DFT results

DD-PBE0 on HSE06 geometries run on alpha-Al2O3 (R-3c), Cl on O's site next to a vacancy of Al, charge +1, spin 1/2, about C1 symmetry, nucleus: Al with 6 O at 1.81 to 2.01 Å, 1.92 Å from the atom with the most spin (remark: the ground state is unsure; the isotropic part lacks core polarization) finished: isotropic ²⁷Al hyperfine coupling a = -18.1 MHz, axial ²⁷Al hyperfine coupling b (A∥ = a + 2b) = 0.99 MHz